LuCl3 (C2/m): theory against experiment

Formation energy
- calculated, PBE+D3(BJ): -2.366 eV/atom
- calculated, r2SCAN+rVV10: -2.621 eV/atom
- calculated, r²SCAN: -2.568 eV/atom
- calculated, rev-vdW-DF2: -2.406 eV/atom
- expt.: -986 kJ/mol, or -2.55 eV/atom (formation enthalpy)
- expt.: -226 kcal/mol, or -2.45 eV/atom (formation enthalpy, 298 K, critical evaluation of experiments)
- expt.: -227.8 kcal/mol, or -2.47 eV/atom (formation enthalpy, 298 K, solution calorimetry)
- expt.: -227.9 kcal/mol, or -2.471 eV/atom (formation enthalpy, 298 K)

Density
- calculated, r²SCAN: 3.86 g/cm³
- calculated, r2SCAN+rVV10: 4.14 g/cm³
- calculated, PBE+D3(BJ): 4.059 g/cm³
- calculated, rev-vdW-DF2: 4.08 g/cm³
- expt.: 3.98 g/cm³
- expt.: 4 g/cm³